Within r²SCAN, an electron trapped by its own lattice distortion in ZnGa$_3$ON$_3$ (space group P1, triclinic) (remark: no self-trapped carrier was found) is found to have a self-trapping energy of 0.00 eV.

A self-trapped electron in Sr2AlNbO6 (space group Fm-3m) was studied in r²SCAN, where its self-trapping energy equals 0.37 eV, its energy level below the conduction band minimum equals 1.26 eV and its lattice distortion energy equals 0.89 eV.

A self-trapped electron in CdCN2 (space group R-3m) was studied in r²SCAN, where its self-trapping energy equals 0.07 eV, its energy level below the conduction band minimum equals 1.22 eV and its lattice distortion energy equals 1.15 eV.

Within r2SCAN+rVV10, a self-trapped electron in InSiTe3 (space group C2/m) (remark: no self-trapped carrier was found) is found to have a self-trapping energy of 0.00 eV.